First-principles data

- TlLaTe4 (P4/nbm, #125), (001) surface plane: r2SCAN+rVV10 (remark: may be polar) surface energy γ 0.45 J m-2
- TiNbIr2 (P4/mmm), (101) surface: r2SCAN surface energy γ 2.38 J m-2
- Fe2Ni (Cmcm, #63), (001) surface plane: r2SCAN surface energy γ 2.46 J m-2
- DyRhBi (P-62m), (20-21) surface: r2SCAN surface energy γ 0.94 J m-2
- La2WN3 (C2/m, #12), (40-1) surface plane: r2SCAN surface energy γ 1.28 J m-2
- TaFePt2 (I4/mmm, #139), (001) surface plane: r2SCAN surface energy γ 2.60 J m-2
- BaPd6Ga4 (P-6m2), (10-10) surface: r2SCAN surface energy γ 1.04 J m-2
- C14 FeBe2 (P63/mmc), (10-11) surface: r2SCAN surface energy γ 3.05 J m-2
- Sr2AgGe3 (Fmmm, #69), (012) surface plane: r2SCAN surface energy γ 0.75 J m-2
- InAlO3 (P6_3/mmc, #194), (10-10) surface plane: r2SCAN+rVV10 surface energy γ 1.39 J m-2
- La2Cu2Sn (P4/mbm, #127), (110) surface plane: r2SCAN surface energy γ 0.97 J m-2
- ZnGeTeO6 (P-31c, #163), (11-23) surface plane: r2SCAN (remark: may be polar) surface energy γ 1.14 J m-2
- W4B3 (C2/m, #12), (20-1) surface plane: r2SCAN surface energy γ 2.87 J m-2
- CaNiAl4 (Cmcm), (010) surface, no spin: r2SCAN surface energy γ 1.22 J m-2
- Sc6Ru7Al16 (Fm-3m, #225), (210) surface plane: PBEsol surface energy γ 1.96 J m-2
- Ti5VIr6 (Immm, #71), (112) surface plane: r2SCAN surface energy γ 2.51 J m-2
- BaCuSn2 (Cmcm, #63), (150) surface plane: r2SCAN surface energy γ 0.62 J m-2
- SrHg7Zn8S16 (P1, #1), (01-1) surface plane: r2SCAN (remark: perhaps lowered by a distortion) surface energy γ 0.36 J m-2
- Co3GaSn2 (P6/mmm, #191), (20-21) surface plane: r2SCAN surface energy γ 1.18 J m-2
- MgZn2-type YRe2, (10-10) surface plane: r2SCAN+rVV10 surface energy γ 2.42 J m-2
- Zr2RuGa3 (P63/mmc), (10-10) surface: r2SCAN+rVV10 surface energy γ 1.80 J m-2
- Pr2HoSi2 (P4/mbm, #127), (102) surface plane: r2SCAN surface energy γ 1.34 J m-2
- C40 NbSi2, (10-13) surface plane: r2SCAN surface energy γ 2.28 J m-2
- In4As3S (I-42m, #121), (213) surface plane: r2SCAN+rVV10 surface energy γ 0.49 J m-2